{"formula": "LaInSn2Cl8", "sg": "P-1", "xc": "r2SCAN+rVV10", "formation energy [eV/atom]": -1.65}